We ran LAK on r2SCAN geometries on an O atom (bonded to 3 In and 1 Ga at 2.07 to 2.27 Å) in amorphous indium-gallium oxide (2:1 In:Ga) (quenched structure 2, no defects) (remark: such values missed their lab check; a learned potential made the glass) and found that its ¹⁷O quadrupole coupling constant (C_Q) is -3.17 MHz. We ran HSE06+D3(BJ)//r2SCAN+rVV10 on W_6 cluster supported on a MoTe2 monolayer (minimum-energy configuration found, non-reacted with the surface) (remark: the same calculation in r2SCAN+rVV10 missed its lab check; an atom lies within the surface; includes the cost of raising sunken adatoms to the surface; rests on an intact structure that is metastable against reacting with the surface) and found that its energy gain per atom on clustering of isolated adatoms (positive if clustering is favourable) is -0.64 eV. We ran r2SCAN on a Ga atom (neighbours O at 1.82, 1.84 and 1.88 Å; H at 1.63 Å; nearest metal In at 2.89 Å; 1.63 Å from the defect) at interstitial H (charge -1; as H on metal; nearest metals Ga at 1.6 Å, In at 2.1 Å, Zn at 2.6 Å, Zn at 3.2 Å and Zn at 3.3 Å) in amorphous InGaZnO4 (cooled at 3 K/ps) (remark: not checked against measurements; a learned potential made the glass; usually not the lowest form at this charge; includes a lasting rearrangement of the glass; without the cell's charged background, about 0.2 eV higher per unit of positive charge; with the core hole its sign may differ) and found that its initial-state ΔBE(Ga 1s) vs. the Ga mean in the defect-free film is 0.05 eV and its Ga 1s binding energy shift in the initial-state approximation, relative to the same atom without the defect is 0.28 eV. When Cl at the coincidence interface of Ir(111) with N-terminated TiN(111) (one solute atom per 1.02 nm², matched at 16:13 surface cells, rotated by 13.9°, TiN strained by 0.8% and 0.8%) is calculated with PBEsol (remark: the same calculation in r2SCAN missed its lab check; an idealized interface, with no sites tried inside the TiN), the Rice-Wang change in work of separation per solute atom, solute on the Ir fracture surface (negative if embrittling) is -2.51 eV.